Relaxed structures from a DFT study of a free-standing (001) film of 6 cation layers cut from polar orthorhombic (Pca21) ZrO2; polar axis c, 1×2 cell, with 2 × (OH⁻ added on the positive face and H⁺ added on the negative face), doped with 1 Mg for Zr and 1 O vacancy per 53 Å² cell

They can include metastable forms, forms that only their symmetry keeps from distorting, and reference structures, such as a clean host or a free molecule. Many lattices were held, and may come from another functional. Learned potentials proposed many of the starting structures, and made any amorphous part.

A film (4 H, 1 Mg, 49 O and 23 Zr atoms), relaxed in r2SCAN+rVV10:
77
Lattice="5.0622 0 0 0 10.5463 0 0 0 30.5" pbc="T T F"
H 1.521 1.955 7.013
O 2.134 1.312 7.4
H 3.447 4.813 7.429
O 2.69 4.189 7.464
O 4.656 6.034 8.111
O 0.577 8.669 8.183
O 0.261 3.244 8.329
O 4.385 0.604 8.684
Zr 3.53 2.471 8.713
Zr 1.161 4.953 8.77
Zr 1.154 10.504 8.792
Zr 4.055 7.764 8.922
O 2.355 6.551 9.777
O 2.758 9.23 9.791
O 2.17 1.331 10.024
O 2.671 3.885 10.016
O 0.377 4.67 10.715
O 4.71 7.265 10.717
O 4.524 2.105 10.842
O 0.434 9.879 10.757
Zr 3.707 0.244 11.155
Zr 3.621 5.398 11.246
Zr 1.491 8.117 11.19
Zr 1.294 2.804 11.327
O 2.335 6.662 12.439
O 2.806 9.287 12.422
O 2.306 1.358 12.521
O 2.712 4.032 12.531
O 4.646 5.917 13.147
O 4.672 0.635 13.164
O 0.404 3.3 13.226
O 0.468 8.537 13.157
Zr 3.763 7.744 13.75
Zr 1.369 10.356 13.749
Zr 3.709 2.431 13.768
Zr 1.329 5.117 13.801
O 2.337 1.225 15.038
O 2.749 3.869 15.037
O 2.343 6.526 15.016
O 2.77 9.141 15.022
O 4.699 1.943 15.643
O 4.707 7.237 15.644
O 0.395 4.608 15.682
O 0.429 9.858 15.694
Zr 3.747 0.166 16.282
Zr 1.382 2.799 16.291
Zr 3.686 5.43 16.302
Zr 1.378 8.056 16.297
O 2.388 1.385 17.555
O 2.704 4.044 17.562
O 2.303 6.672 17.562
O 2.771 9.294 17.587
O 0.352 3.291 18.145
O 4.651 5.979 18.145
O 4.732 0.65 18.184
O 0.39 8.605 18.353
Zr 1.271 5.067 18.798
Zr 1.45 10.423 18.763
Zr 3.761 2.419 18.929
Zr 3.697 7.717 18.897
O 2.634 3.866 20.041
O 2.259 6.439 20.042
O 2.231 1.262 20.063
O 2.609 9.164 20.235
O 4.67 1.857 20.734
O 4.633 7.144 20.723
O 0.199 4.504 20.768
Mg 3.567 0.251 21.281
Zr 1.402 2.787 21.317
Zr 1.323 7.892 21.312
Zr 3.399 5.337 21.451
O 0.21 9.728 21.731
H 0.812 10.403 22.115
O 2.385 6.874 22.538
O 2.141 1.051 22.559
O 2.5 3.96 22.56
H 2.303 1.247 23.487

A film (4 H, 1 Mg, 49 O and 23 Zr atoms), relaxed in r2SCAN+rVV10:
77
Lattice="5.0622 0 0 0 10.5463 0 0 0 30.9" pbc="T T F"
H 1.569 1.91 6.991
O 2.182 1.267 7.378
O 2.739 4.143 7.436
H 3.497 4.767 7.4
O 4.708 5.989 8.078
O 0.626 8.626 8.161
O 0.309 3.199 8.3
O 4.431 0.559 8.66
Zr 3.58 2.426 8.688
Zr 1.211 4.908 8.74
Zr 1.201 10.461 8.77
Zr 4.101 7.716 8.891
O 2.405 6.504 9.741
O 2.807 9.185 9.766
O 2.219 1.286 10.003
O 2.719 3.839 9.988
O 0.428 4.624 10.688
O 4.759 7.219 10.685
O 0.483 9.838 10.733
O 4.572 2.061 10.814
Zr 3.755 0.201 11.132
Zr 3.669 5.352 11.216
Zr 1.539 8.074 11.158
Zr 1.342 2.758 11.302
O 2.385 6.619 12.397
O 2.854 9.244 12.396
O 2.353 1.316 12.507
O 2.76 3.985 12.501
O 4.72 0.596 13.136
O 4.692 5.874 13.118
O 0.52 8.493 13.13
O 0.449 3.25 13.203
Zr 3.807 7.706 13.716
Zr 1.41 10.313 13.727
Zr 3.757 2.383 13.75
Zr 1.378 5.072 13.765
O 2.381 1.179 15.038
O 2.799 3.823 15.003
O 2.394 6.484 14.959
O 2.816 9.109 14.997
O 0.456 4.561 15.65
O 4.752 7.194 15.607
O 4.733 1.902 15.654
O 0.447 9.828 15.651
Zr 3.739 5.387 16.239
Zr 3.778 0.123 16.298
Zr 1.429 2.745 16.266
Zr 1.428 8.033 16.255
O 2.77 3.985 17.519
O 2.385 6.625 17.482
O 2.401 1.356 17.597
O 2.813 9.264 17.569
O 0.404 3.24 18.117
O 4.722 5.924 18.086
O 0.492 8.533 18.21
O 4.739 0.587 18.269
Zr 1.333 5.008 18.753
Zr 3.803 7.691 18.751
Zr 3.761 2.45 18.886
Zr 1.455 10.361 18.866
O 2.375 6.453 19.934
O 2.744 3.89 20.012
O 2.89 9.074 20.143
O 2.388 1.193 20.171
O 0.294 4.579 20.636
O 4.786 1.891 20.732
O 4.747 7.109 20.68
O 0.546 9.739 20.815
Mg 1.375 2.918 21.113
Zr 3.902 0.156 21.173
Zr 1.479 7.827 21.18
Zr 3.569 5.338 21.26
O 2.627 3.837 22.523
O 2.48 6.762 22.464
O 3.272 10.381 23.007
H 2.336 4.156 23.382
H 3.469 10.138 23.909

A film (4 H, 1 Mg, 49 O and 23 Zr atoms), relaxed in r2SCAN+rVV10:
77
Lattice="5.0622 0 0 0 10.5463 0 0 0 30.4" pbc="T T F"
H 1.488 1.919 7.005
O 2.099 1.277 7.396
H 3.41 4.78 7.425
O 2.652 4.156 7.461
O 4.621 5.999 8.101
O 0.536 8.637 8.179
O 0.223 3.211 8.325
O 4.347 0.572 8.686
Zr 3.492 2.439 8.71
Zr 1.123 4.92 8.766
Zr 1.116 10.471 8.789
Zr 4.016 7.726 8.914
O 2.318 6.515 9.768
O 2.721 9.196 9.783
O 2.131 1.3 10.02
O 2.633 3.852 10.015
O 0.341 4.636 10.714
O 4.673 7.228 10.708
O 4.486 2.075 10.837
O 0.4 9.848 10.754
Zr 3.669 0.212 11.148
Zr 3.585 5.362 11.244
Zr 1.454 8.083 11.181
Zr 1.256 2.769 11.326
O 2.302 6.628 12.429
O 2.771 9.252 12.415
O 2.269 1.326 12.516
O 2.677 3.996 12.533
O 4.635 0.611 13.149
O 4.611 5.88 13.15
O 0.433 8.496 13.142
O 0.369 3.263 13.234
Zr 3.725 7.713 13.742
Zr 1.321 10.32 13.737
Zr 3.671 2.395 13.766
Zr 1.296 5.083 13.802
O 2.296 1.189 15.031
O 2.721 3.834 15.045
O 2.312 6.493 14.997
O 2.729 9.114 15.016
O 4.668 7.196 15.641
O 0.356 9.826 15.64
O 4.651 1.92 15.668
O 0.379 4.576 15.697
Zr 3.678 0.128 16.301
Zr 1.349 2.742 16.29
Zr 3.666 5.401 16.277
Zr 1.341 8.053 16.278
O 2.301 6.633 17.529
O 2.334 1.367 17.554
O 2.717 4.001 17.582
O 2.71 9.281 17.602
O 4.687 0.63 18.187
O 0.377 3.269 18.186
O 4.646 5.914 18.161
O 0.381 8.533 18.201
Zr 3.711 2.413 18.821
Zr 1.275 5.044 18.79
Zr 3.696 7.736 18.796
Zr 1.31 10.336 18.95
O 2.337 1.264 20.045
O 2.296 6.456 19.99
O 2.718 3.863 20.115
O 2.782 9.073 20.184
O 4.779 1.918 20.693
O 4.696 7.087 20.676
O 0.406 9.76 20.806
O 0.304 4.527 20.854
Mg 3.75 0.229 21.109
Zr 1.382 7.928 21.199
Zr 1.441 2.676 21.277
Zr 3.536 5.447 21.315
O 2.451 1.201 22.536
O 2.461 6.871 22.491
O 2.552 4.062 22.716
H 2.092 4.669 23.309
H 2.741 1.52 23.395

A film (4 H, 1 Mg, 49 O and 23 Zr atoms), relaxed in r2SCAN+rVV10:
77
Lattice="5.0622 0 0 0 10.5463 0 0 0 30.9" pbc="T T F"
H 2.087 1.732 7.002
H 3.29 5.07 7.616
O 2.333 1.424 7.881
O 2.582 4.475 7.912
O 0.087 9.316 8.041
O 4.881 6.415 8.126
O 0.035 3.552 8.202
Zr 1.159 0.029 9.073
Zr 3.525 2.831 9.127
Zr 0.934 5.058 9.109
Zr 4.226 7.92 9.232
O 4.738 1.22 9.765
O 2.621 9.301 9.922
O 2.65 6.668 10.12
O 2.299 1.38 10.445
O 2.335 3.978 10.405
O 0.109 9.296 10.615
O 4.877 3.922 10.741
O 0.122 6.664 10.681
Zr 3.751 0.242 11.411
Zr 1.549 8.047 11.458
Zr 3.62 5.371 11.561
Zr 1.372 2.69 11.919
O 0.327 0.83 12.515
O 2.856 9.306 12.615
O 2.386 6.683 12.766
O 2.811 1.4 12.917
O 2.636 4.076 12.861
O 0.449 8.627 13.242
O 4.737 5.957 13.281
O 0.352 3.332 13.549
Zr 3.844 7.741 14.036
Zr 1.509 10.436 13.969
Zr 1.325 5.097 14.171
Mg 3.711 2.626 14.29
O 2.398 6.55 15.312
O 2.792 9.169 15.252
O 2.296 1.214 15.378
O 2.709 3.932 15.412
O 0.335 9.853 15.652
O 4.799 7.159 15.781
O 4.717 1.914 15.922
O 0.364 4.617 16.045
Zr 3.76 0.207 16.547
Zr 1.383 8.112 16.51
Zr 1.351 2.784 16.58
Zr 3.662 5.457 16.626
O 2.364 1.439 17.877
O 2.73 4.068 17.917
O 2.319 6.741 17.868
O 2.71 9.359 17.942
O 0.253 8.634 18.149
O 4.754 0.77 18.363
O 0.351 3.347 18.517
O 4.649 6.062 18.532
Zr 3.706 2.46 19.112
Zr 1.299 5.155 19.095
Zr 1.32 10.385 19.088
Zr 3.742 7.837 19.244
O 2.326 1.234 20.397
O 2.644 3.85 20.363
O 2.227 6.452 20.41
O 4.955 9.519 20.38
O 2.444 9.167 20.709
O 4.764 1.719 21.126
O 4.584 7.075 21.115
O 0.166 4.419 21.155
Zr 3.773 0.063 21.673
Zr 1.457 2.803 21.657
Zr 3.423 5.322 21.663
Zr 0.94 8.23 21.809
O 2.298 1.12 22.931
O 2.489 4.038 22.888
O 4.913 9.473 22.922
O 2.248 6.964 22.963
H 2.363 1.234 23.883
H 2.158 6.76 23.898

A film (4 H, 1 Mg, 49 O and 23 Zr atoms), relaxed in r2SCAN+rVV10:
77
Lattice="5.0622 0 0 0 10.5463 0 0 0 30.5" pbc="T T F"
H 1.566 1.974 6.991
O 2.168 1.34 7.407
H 3.465 4.846 7.419
O 2.707 4.223 7.459
O 4.69 6.065 8.102
O 0.569 8.737 8.154
O 0.281 3.275 8.358
Zr 3.542 2.519 8.72
O 4.408 0.666 8.761
Zr 1.188 4.99 8.779
Zr 1.176 10.542 8.808
Zr 4.075 7.795 8.907
O 2.384 6.59 9.751
O 2.778 9.27 9.775
O 2.19 1.386 10.033
O 2.706 3.928 10.014
O 0.423 4.705 10.736
O 4.746 7.3 10.694
O 0.466 9.922 10.766
O 4.536 2.162 10.947
Zr 3.732 0.28 11.163
Zr 3.661 5.441 11.236
Zr 1.526 8.158 11.189
Zr 1.329 2.835 11.352
O 2.378 6.693 12.408
O 2.847 9.321 12.413
O 2.319 1.376 12.526
O 2.748 4.066 12.515
O 4.686 5.935 13.14
O 0.522 8.557 13.127
O 4.689 0.657 13.215
O 0.477 3.321 13.334
Zr 3.737 2.462 13.742
Zr 1.395 5.193 13.778
Zr 3.814 7.796 13.773
Zr 1.389 10.352 13.778
O 2.414 6.551 14.937
O 2.352 1.281 15.028
O 2.812 3.931 15.008
O 2.825 9.209 15.028
O 4.757 7.257 15.599
O 4.67 1.996 15.701
O 0.42 9.873 15.701
O 0.505 4.69 15.828
Mg 1.459 8.063 16.058
Zr 3.759 0.121 16.24
Zr 1.393 2.825 16.178
Zr 3.757 5.606 16.203
O 2.325 1.447 17.549
O 2.841 4.066 17.508
O 2.291 6.727 17.497
O 2.665 9.324 17.851
O 4.76 0.722 18.09
O 0.43 3.364 18.207
O 4.674 6.196 18.239
Zr 1.359 5.189 18.539
Zr 3.733 2.515 18.633
Zr 1.392 0.047 18.93
Zr 3.485 7.71 19.002
O 0.017 9.041 19.674
O 2.549 3.866 19.99
O 2.737 1.271 20.056
O 2.121 6.441 20.051
O 2.499 9.118 20.514
O 0.298 1.094 20.676
O 4.491 6.824 20.931
O 5.047 3.946 21.135
Zr 1.555 2.65 21.344
Zr 3.936 10.399 21.289
Zr 3.403 5.131 21.394
Zr 0.993 7.921 21.374
O 5.059 9.257 22.45
O 2.691 1.013 22.572
O 2.483 3.859 22.623
O 2.181 6.675 22.646
H 2.827 1.17 23.509
H 1.913 6.312 23.494

A film (4 H, 1 Mg, 49 O and 23 Zr atoms), relaxed in r2SCAN+rVV10:
77
Lattice="5.0622 0 0 0 10.5463 0 0 0 31.1" pbc="T T F"
H 1.879 1.482 6.995
O 2.106 1.291 7.91
H 3.172 5.046 7.85
O 2.421 4.445 8.01
O 4.999 9.194 8.226
O 4.771 6.343 8.443
O 4.988 3.533 8.622
Zr 3.297 2.695 9.097
Zr 0.972 10.498 9.232
Zr 0.922 5.101 9.405
Zr 4.091 7.9 9.502
O 4.47 1.117 9.777
O 2.486 9.256 10.091
O 2.504 6.582 10.323
O 2.059 1.353 10.561
O 2.545 3.885 10.555
O 0.034 9.372 10.843
O 5.032 6.787 10.986
O 0.109 4.173 11.19
Zr 3.551 0.217 11.55
Zr 3.601 5.37 11.766
Zr 1.468 8.092 11.776
Zr 1.303 2.697 12.057
O 4.847 1.358 12.589
O 3.009 9.128 12.726
O 2.358 6.592 12.994
O 2.416 1.192 13.099
O 2.748 3.931 13.065
O 4.761 5.905 13.53
O 0.52 8.675 13.516
O 0.494 3.344 13.925
Zr 3.9 7.728 14.217
Zr 3.762 2.383 14.301
Zr 1.381 5.144 14.426
Mg 1.623 10.257 14.424
O 2.565 6.478 15.544
O 2.961 9.083 15.513
O 2.53 1.182 15.574
O 2.894 3.839 15.572
O 4.886 1.821 16.021
O 4.987 7.063 15.95
O 0.53 9.79 16.117
O 0.566 4.565 16.338
Zr 1.515 8.043 16.748
Zr 3.894 0.076 16.793
Zr 1.517 2.693 16.788
Zr 3.835 5.412 16.856
O 2.505 1.351 18.089
O 2.891 3.966 18.091
O 2.483 6.642 18.085
O 2.889 9.266 18.207
O 0.449 8.48 18.476
O 4.899 0.697 18.581
O 0.501 3.243 18.714
O 4.786 5.96 18.755
Zr 3.851 2.374 19.336
Zr 1.454 5.067 19.276
Zr 1.448 10.283 19.312
Zr 3.877 7.747 19.499
O 2.445 1.148 20.613
O 2.77 3.766 20.559
O 2.371 6.355 20.61
O 0.013 9.467 20.63
O 2.566 9.084 20.963
O 4.872 1.654 21.347
O 0.29 4.334 21.352
O 4.714 6.998 21.363
Zr 1.574 2.725 21.859
Zr 3.552 5.236 21.87
Zr 3.882 10.542 21.91
Zr 1.051 8.172 22.063
O 2.611 3.957 23.091
O 2.399 1.054 23.154
O 2.356 6.875 23.18
O 5.015 9.405 23.17
H 2.461 1.18 24.105
H 2.24 6.618 24.099

A film (4 H, 1 Mg, 49 O and 23 Zr atoms), relaxed in r2SCAN+rVV10:
77
Lattice="5.0622 0 0 0 10.5463 0 0 0 30.9" pbc="T T F"
H 1.884 1.883 7.014
H 3.21 5.124 7.603
O 2.201 1.501 7.841
O 2.493 4.527 7.878
O 5.055 9.321 8.023
O 4.79 6.455 8.131
O 5.009 3.602 8.193
Zr 1.053 0.054 9.019
Zr 3.434 2.859 9.086
Zr 0.865 5.114 9.087
Zr 4.155 7.96 9.262
O 4.579 1.208 9.667
O 2.54 9.343 9.858
O 2.594 6.705 10.129
O 2.154 1.427 10.415
O 2.265 4.029 10.386
O 0.075 9.368 10.628
O 4.813 3.927 10.734
O 0.064 6.688 10.684
Zr 3.585 0.232 11.362
Zr 3.574 5.404 11.526
Zr 1.499 8.098 11.524
Zr 1.244 2.714 11.842
O 4.871 1.299 12.484
O 3.017 9.128 12.498
O 2.706 3.938 12.841
O 2.339 6.598 12.781
O 2.397 1.221 12.894
O 4.761 5.932 13.233
O 0.523 8.671 13.285
O 0.41 3.429 13.637
Zr 3.906 7.746 13.982
Zr 3.725 2.397 14.074
Zr 1.354 5.183 14.213
Mg 1.582 10.284 14.192
O 2.582 6.489 15.325
O 2.952 9.097 15.282
O 2.506 1.193 15.366
O 2.853 3.85 15.354
O 5.02 7.033 15.681
O 4.877 1.835 15.78
O 0.511 9.788 15.887
O 0.539 4.557 16.113
Zr 1.513 8.052 16.511
Zr 3.881 0.09 16.561
Zr 1.499 2.696 16.58
Zr 3.82 5.411 16.637
O 2.5 1.356 17.875
O 2.879 3.972 17.874
O 2.471 6.649 17.863
O 2.88 9.274 17.977
O 0.437 8.484 18.239
O 4.897 0.711 18.346
O 0.491 3.253 18.504
O 4.777 5.967 18.529
Zr 3.842 2.378 19.122
Zr 1.445 5.077 19.058
Zr 1.44 10.288 19.081
Zr 3.87 7.756 19.269
O 2.76 3.774 20.341
O 2.433 1.152 20.393
O 2.358 6.363 20.392
O 0.003 9.473 20.398
O 2.557 9.09 20.733
O 4.861 1.659 21.12
O 0.278 4.34 21.142
O 4.705 7.004 21.134
Zr 1.565 2.732 21.64
Zr 3.872 -0.001 21.682
Zr 3.542 5.243 21.654
Zr 1.043 8.176 21.832
O 2.395 1.059 22.932
O 2.602 3.961 22.873
O 5.008 9.409 22.94
O 2.35 6.888 22.958
H 2.466 1.193 23.882
H 2.25 6.66 23.886

A film (4 H, 1 Mg, 49 O and 23 Zr atoms), relaxed in r2SCAN+rVV10:
77
Lattice="5.0622 0 0 0 10.5463 0 0 0 30.5" pbc="T T F"
H 2.038 1.977 7
O 2.635 1.331 7.408
H 3.92 4.837 7.385
O 3.168 4.212 7.462
O 0.129 6.097 7.958
O 0.723 3.259 8.279
O 1.135 8.708 8.406
Zr 1.613 4.971 8.74
Zr 1.643 0.072 8.84
O 4.862 0.646 8.781
Zr 3.998 2.542 8.755
Zr 4.523 7.753 8.843
O 2.848 6.588 9.627
O 3.3 9.311 9.741
O 2.607 1.413 10.04
O 3.087 3.933 10.021
O 0.11 7.323 10.643
O 0.786 4.727 10.665
O 4.961 2.181 10.843
Zr 2.004 8.123 10.931
O 0.957 9.944 10.977
Zr 4.175 0.309 11.179
Zr 4.051 5.449 11.338
Zr 1.713 2.911 11.373
O 2.662 6.76 12.273
O 3.162 9.271 12.392
O 2.727 1.427 12.462
O 3.097 4.07 12.539
O 5.022 0.715 13.146
O 4.988 6.057 13.093
O 0.728 3.364 13.42
Mg 1.682 5.207 13.606
Zr 1.748 10.404 13.55
Zr 4.01 2.525 13.794
Zr 3.963 7.659 13.806
O 0.693 8.684 13.945
O 2.424 1.249 14.942
O 2.46 6.559 14.887
O 2.929 3.942 15.087
O 2.953 9.286 15.065
O 4.77 1.871 15.705
O 4.737 7.107 15.756
Zr 1.429 8.096 16.017
Zr 1.489 2.83 16.087
Zr 3.658 0.226 16.437
Zr 3.597 5.487 16.393
O 0.332 4.478 16.569
O 0.357 9.769 16.64
O 2.113 1.393 17.483
O 2.054 6.655 17.452
O 2.595 3.92 17.652
O 2.588 9.193 17.71
O 4.396 0.833 18.376
O 4.334 6.107 18.367
Zr 1.014 5.065 18.617
Zr 1.064 10.347 18.673
Zr 3.283 2.445 19.048
Zr 3.19 7.65 19.077
O 5.04 3.43 19.244
O 4.937 8.783 19.328
O 1.796 1.258 20.062
O 1.642 6.514 20.052
O 2.224 3.997 20.18
O 2.164 9.258 20.413
O 4.141 1.738 21.028
O 3.943 7.055 21.005
Zr 0.503 8.11 21.256
Zr 0.752 2.982 21.354
Zr 3.038 0.229 21.565
O 4.571 4.476 21.749
Zr 2.811 5.33 21.651
O 4.584 9.628 22.124
O 1.888 3.97 22.743
O 1.62 6.975 22.709
O 1.749 1.315 22.77
H 2.09 2.009 23.359
H 1.192 6.629 23.5

A film (4 H, 1 Mg, 49 O and 23 Zr atoms), relaxed in r2SCAN+rVV10:
77
Lattice="5.0622 0 0 0 10.5463 0 0 0 30.5" pbc="T T F"
H 1.708 1.981 6.999
O 2.309 1.344 7.412
H 3.598 4.857 7.434
O 2.84 4.232 7.478
O 4.816 6.076 8.084
O 0.718 8.726 8.216
O 0.416 3.283 8.338
Zr 3.682 2.528 8.738
Zr 1.321 0.011 8.816
O 4.54 0.649 8.758
Zr 1.306 4.998 8.778
Zr 4.195 7.792 8.911
O 2.502 6.595 9.774
O 2.917 9.274 9.78
O 2.317 1.399 10.033
O 2.818 3.942 10.033
O 0.514 4.723 10.721
O 4.858 7.318 10.706
O 0.637 9.957 10.815
O 4.675 2.169 10.855
Zr 3.889 0.296 11.137
Zr 1.642 8.145 11.185
Zr 1.436 2.875 11.344
Zr 3.756 5.452 11.282
O 2.457 6.715 12.435
O 2.969 9.331 12.397
O 2.486 1.415 12.499
O 2.828 4.089 12.557
O 4.778 5.974 13.147
O 4.816 0.66 13.183
O 0.592 8.617 13.206
O 0.518 3.324 13.273
Zr 1.575 10.414 13.601
Zr 3.835 2.453 13.835
Zr 1.455 5.169 13.836
Zr 3.894 7.776 13.836
O 2.311 1.249 15.027
O 2.479 6.534 14.978
O 2.833 3.881 15.069
O 2.741 9.261 15.056
O 4.784 7.359 15.649
O 4.735 1.829 15.661
O 0.484 4.648 15.757
Zr 1.415 2.77 16.269
Zr 3.749 5.566 16.288
Mg 1.49 8.063 16.281
Zr 3.635 0.086 16.389
O 0.416 10.087 17
O 2.236 6.667 17.539
O 2.57 1.375 17.632
O 2.772 4.05 17.564
O 2.838 9.241 17.808
O 0.319 3.214 18.033
O 4.583 6.073 18.202
Zr 1.247 5.099 18.562
Zr 1.352 10.375 18.886
Zr 3.661 2.7 19.056
Zr 3.473 7.652 19.052
O 0.189 8.688 19.377
O 4.854 0.979 19.743
O 2.156 3.865 20.012
O 2.009 6.393 20.054
O 2.372 1.343 20.187
O 2.487 9.156 20.432
O 4.629 3.856 20.613
O 4.369 6.76 20.953
Zr 0.883 7.946 21.271
Zr 3.095 5.116 21.373
Zr 3.711 0.237 21.508
Zr 1.135 2.51 21.516
O 5.027 9.401 22.206
O 4.581 1.749 22.357
O 2.101 3.877 22.574
O 2.033 6.718 22.612
O 2.04 0.756 22.657
H 1.311 0.138 22.841
H 1.778 6.454 23.501

A film (4 H, 1 Mg, 49 O and 23 Zr atoms), relaxed in r2SCAN+rVV10:
77
Lattice="5.0622 0 0 0 10.5463 0 0 0 31" pbc="T T F"
H 2.793 0.876 6.983
H 0.271 9.063 7.291
O 2.681 0.989 7.929
O 2.633 4.225 7.944
O 0.124 9.375 8.187
O 5.045 6.516 8.568
O 0.221 3.305 8.7
Zr 3.44 2.727 8.966
Zr 1.225 5.016 9.102
Mg 1.402 10.531 9.233
Zr 4.178 8.011 9.544
O 2.49 6.658 10.23
O 2.662 9.295 10.211
O 2.241 1.378 10.365
O 2.667 3.947 10.457
O 0.165 9.618 10.728
O 4.665 1.906 10.92
O 0.348 4.634 11.092
O 4.771 7.214 11.292
Zr 3.657 0.273 11.529
Zr 1.288 2.796 11.637
Zr 1.511 8.136 11.639
Zr 3.652 5.422 11.668
O 2.327 1.392 12.904
O 2.325 6.665 12.892
O 2.773 9.323 12.854
O 2.725 4.025 12.951
O 4.724 0.688 13.428
O 0.445 8.606 13.53
O 0.377 3.303 13.569
O 4.651 5.906 13.613
Zr 3.701 2.459 14.169
Zr 1.345 5.096 14.202
Zr 3.777 7.734 14.158
Zr 1.357 10.399 14.168
O 2.36 6.503 15.442
O 2.36 1.226 15.454
O 2.742 3.862 15.477
O 2.794 9.143 15.463
O 4.718 1.932 16.012
O 4.737 7.207 16.004
O 0.412 9.878 16.021
O 0.399 4.597 16.132
Zr 3.742 0.154 16.703
Zr 1.364 2.791 16.715
Zr 3.707 5.463 16.723
Zr 1.382 8.059 16.68
O 2.375 1.411 17.979
O 2.749 4.043 18
O 2.355 6.703 18.003
O 2.771 9.332 18.122
O 0.343 8.558 18.404
O 4.767 0.758 18.492
O 0.37 3.328 18.619
O 4.67 6.02 18.649
Zr 3.721 2.441 19.23
Zr 1.33 5.144 19.21
Zr 1.326 10.349 19.225
Zr 3.759 7.806 19.394
O 2.329 1.226 20.514
O 2.665 3.838 20.471
O 2.263 6.43 20.529
O 4.96 9.543 20.546
O 2.449 9.161 20.874
O 4.757 1.732 21.254
O 0.187 4.414 21.262
O 4.608 7.068 21.259
Zr 3.769 0.07 21.817
Zr 1.463 2.797 21.768
Zr 3.444 5.309 21.785
Zr 0.936 8.248 21.971
O 2.501 4.029 23.002
O 2.28 1.127 23.06
O 2.25 6.955 23.089
O 4.899 9.479 23.081
H 2.338 1.252 24.011
H 2.151 6.724 24.017

A film (4 H, 1 Mg, 49 O and 23 Zr atoms), relaxed in r2SCAN+rVV10:
77
Lattice="5.0622 0 0 0 10.5463 0 0 0 30.9" pbc="T T F"
H 3.259 0.67 7.022
H 3.512 4.997 7.705
O 2.788 4.344 7.79
O 2.904 0.959 7.868
O 0.247 9.237 8.149
O 4.818 6.274 8.436
O 0.318 3.275 8.503
Zr 3.584 2.622 8.962
Zr 1.172 5.048 9.045
Mg 1.472 10.45 9.075
Zr 4.266 8.107 9.24
O 2.344 6.573 10.106
O 2.741 9.243 10.081
O 2.258 1.331 10.242
O 2.671 3.896 10.3
O 4.672 1.9 10.71
O 0.251 9.674 10.741
O 0.321 4.572 10.928
O 4.765 7.206 11.06
Zr 3.687 0.211 11.416
Zr 1.319 2.755 11.508
Zr 3.637 5.456 11.488
Zr 1.495 8.105 11.479
O 2.779 9.303 12.725
O 2.354 1.382 12.773
O 2.727 4.022 12.788
O 2.332 6.652 12.755
O 4.748 0.691 13.274
O 0.384 3.285 13.414
O 4.665 5.9 13.425
O 0.451 8.572 13.416
Zr 3.708 2.455 14.033
Zr 1.347 5.085 14.047
Zr 3.778 7.716 14.018
Zr 1.365 10.37 14.021
O 2.361 1.207 15.311
O 2.739 3.847 15.328
O 2.362 6.481 15.301
O 2.797 9.126 15.329
O 4.717 1.917 15.87
O 4.739 7.18 15.862
O 0.412 9.862 15.878
O 0.39 4.575 15.971
Zr 1.379 8.043 16.536
Zr 3.741 0.136 16.562
Zr 1.364 2.775 16.568
Zr 3.706 5.445 16.583
O 2.373 1.396 17.837
O 2.743 4.027 17.855
O 2.352 6.688 17.862
O 2.769 9.317 17.983
O 0.339 8.543 18.26
O 4.766 0.743 18.352
O 0.366 3.316 18.469
O 4.667 6.004 18.507
Zr 3.719 2.426 19.085
Zr 1.327 5.129 19.07
Zr 1.324 10.334 19.083
Zr 3.757 7.791 19.252
O 2.665 3.822 20.327
O 2.329 1.212 20.372
O 2.263 6.415 20.387
O 4.958 9.528 20.405
O 2.447 9.147 20.735
O 4.757 1.718 21.112
O 0.189 4.399 21.113
O 4.609 7.053 21.118
Zr 1.464 2.781 21.624
Zr 3.445 5.293 21.64
Zr 3.768 0.057 21.676
Zr 0.934 8.236 21.832
O 2.278 1.113 22.918
O 2.502 4.013 22.858
O 2.248 6.941 22.947
O 4.897 9.466 22.941
H 2.346 1.248 23.867
H 2.157 6.716 23.878

A film (4 H, 1 Mg, 49 O and 23 Zr atoms), relaxed in r2SCAN+rVV10:
77
Lattice="5.0622 0 0 0 10.5463 0 0 0 31.2" pbc="T T F"
H 3.609 3.366 6.995
O 3.776 3.6 7.908
H 4.317 10.169 8.082
O 0.661 0.9 8.38
O 3.615 9.549 8.365
O 1.098 8.502 8.628
Mg 2.758 4.772 9.127
Zr 4.828 2.397 9.355
Zr 1.892 10.222 9.381
O 1.292 3.636 9.648
Zr 4.556 8.111 9.698
O 3.551 6.357 9.869
O 3.228 1.209 10.215
O 3.73 3.866 10.643
O 0.587 9.567 10.863
O 0.634 6.941 11.043
O 0.575 1.597 11.122
O 3.112 9.135 11.095
Zr 2.137 2.9 11.553
Zr 4.391 5.531 11.767
Zr 4.331 0.258 12.01
O 0.946 4.374 12.322
Zr 1.614 8.207 12.299
O 3.008 6.713 12.834
O 2.924 1.506 12.868
O 3.313 4.057 13.223
O 0.065 9.213 13.308
O 0.412 6.609 13.619
O 0.228 1.174 13.675
O 2.535 9.136 13.993
Zr 1.791 5.123 14.182
Zr 3.97 2.488 14.515
Zr 4.061 7.764 14.617
Zr 1.187 10.396 14.923
O 0.538 3.734 14.991
O 2.644 6.513 15.474
O 2.563 1.333 15.557
O 2.922 3.985 15.873
O 4.73 9.366 15.906
O 5.036 1.472 16.263
O 4.979 6.85 16.322
O 2.078 9.546 16.722
Zr 1.39 2.936 16.844
Zr 3.587 5.582 17.164
Zr 3.639 0.297 17.284
Zr 0.801 8.225 17.59
O 0.114 4.304 17.672
O 2.253 1.559 18.149
O 2.167 6.724 18.21
O 2.523 4.078 18.49
O 4.365 9.275 18.541
O 4.622 1.263 18.956
O 4.613 6.596 18.973
O 1.715 9.04 19.403
Zr 0.989 5.116 19.486
Zr 3.219 2.523 19.813
Zr 3.215 7.738 20.008
Zr 0.48 10.464 20.188
O 4.722 3.848 20.392
O 1.945 1.252 20.817
O 1.803 6.496 20.818
O 2.057 3.947 21.046
O 4.054 9.355 21.14
O 4.426 1.39 21.651
O 4.075 6.912 21.897
O 1.427 9.562 22.055
Zr 0.525 3.1 22.276
Zr 2.977 0.242 22.523
Zr 2.708 5.348 22.468
Zr 0.07 8.328 22.82
O 3.995 3.962 23.009
O 1.817 1.697 23.518
O 1.389 4.413 23.553
O 1.482 7.027 23.696
O 3.982 9.592 23.787
H 2.196 2.334 24.141
H 1.122 6.279 24.205
